[LDA on r²SCAN+rVV10 geometries] free-standing (111) slab of nonpolar orthorhombic (Pbcn) ZrO₂ with 3 cation layers, indexed on a 5.0 × 5.6 × 5.2 Å cell, bare (remark: not checked against measurements): energy of the crystal that it was cut from relative to the bulk monoclinic (P21/c) phase = 198.1 meV per cation